{"formula": "dhcp Al", "sg": "P63/mmc", "case": "(0001) surface, 16.6 Å film", "xc": "PET-OMat-S (machine-learned potential)", "γ_surf [J m⁻²]": 0.73, "experiment": "Al (Fm-3m): mean surface energy 0.98 J/m²"}
{"formula": "AgCd", "sg": "Pm-3m", "case": "(110) face, t_film = 14.1 Å", "xc": "PBEsol", "γ_surf [J m⁻²]": 0.85}
{"formula": "griceite (LiF)", "case": "(110) face, t_film = 10.1 Å", "xc": "r2SCAN", "γ_surf [J m⁻²]": 0.94, "experiment": "LiF (Fm-3m): surface energy 0.34 J/m² (single crystal)"}
{"formula": "BSbO₄", "sg": "I4₁/amd", "case": "(110) face, t_film = 6.7 Å", "xc": "LDA", "remark": "doubtful: it includes the strain energy of another functional's geometry", "γ_surf [J m⁻²]": 1.60}
{"formula": "InPb", "sg": "R-3m", "case": "(11-20) face, t_film = 14.0 Å", "xc": "PBE", "γ_surf [J m⁻²]": 0.34}
{"formula": "δ-TiN", "case": "(110) face, t_film = 10.4 Å", "xc": "MEAM (force field)", "γ_surf [J m⁻²]": 2.47}
{"formula": "CoCuSn", "sg": "P6₃/mmc", "case": "(11-20) face, t_film = 4.2 Å", "xc": "PBE", "remark": "doubtful: it includes the strain energy of another functional's geometry", "γ_surf [J m⁻²]": 0.87}
{"formula": "CdIn₂Se₄", "sg": "I-42m", "case": "(101) face, t_film = 5.3 Å", "xc": "revTPSS", "remark": "doubtful: it includes the strain energy of another functional's geometry", "γ_surf [J m⁻²]": 0.39}
{"formula": "TaAs₂", "sg": "C2/m", "case": "(110) face, t_film = 9.3 Å", "xc": "PET-OMAD-S (machine-learned potential)", "γ_surf [J m⁻²]": 1.49}
{"formula": "beta-GaN", "case": "(110) face, t_film = 11.1 Å", "xc": "r2SCAN", "γ_surf [J m⁻²]": 2.02}
{"formula": "MgInAl2Si2", "sg": "Pmn21", "case": "(100) surface, 7.9 Å film", "xc": "LDA", "γ_surf [J m⁻²]": 0.88}
{"formula": "SrCu2O3", "sg": "Pmmn", "case": "(100) surface, 7.9 Å film", "xc": "PBE+D3", "remark": "doubtful: it includes the strain energy of another functional's geometry", "γ_surf [J m⁻²]": 0.98}